First-principles data

Dy2O3 in Ia-3 by r2SCAN+rVV10 => shear modulus 67 GPa, Young's modulus E 177 GPa; vs experiment: shear modulus 65 GPa (ceramic, 298 K, extrapolated to zero porosity), Young's modulus 168 GPa (ceramic, 298 K, extrapolated to zero porosity)
Mo3S3Br in No. 148 by r2SCAN, from the optical spectrum => intraband plasma frequency 1.54 eV